{"formula": "methylated amorphous SiO2 as a model for SiOCH, with 2.8 Si–CH3 nm⁻² and 1.4 OH nm⁻²", "case": "reaction O-H* + Ru(chd)(CO)3 → O-Ru(CO)3(chd·H)* (Ru(chd)(CO)3 = tricarbonyl(1,3-cyclohexadiene)ruthenium) at a full inhibitor layer of (dimethylamino)trimethylsilane (bound by SiMe3(NMe2) + H* → SiC3H9* + C2H7N; 0.7 per nm²), slab cell with a surface area of 1.45 nm²", "xc": "optB88-vdW//r2SCAN+rVV10", "remark": "not checked against measurements; from a constrained structure, not a true saddle; one patch of a glass that a learned potential made; the slab may have a lower form", "transition-state level, with the zero of energy at the separated reactants [eV]": 3.12, "energy barrier with respect to the adsorbed state [eV]": 3.96, "change in transition-state energy due to the inhibitor (inhibited − uninhibited, most favorable site on each) [eV]": 2.75}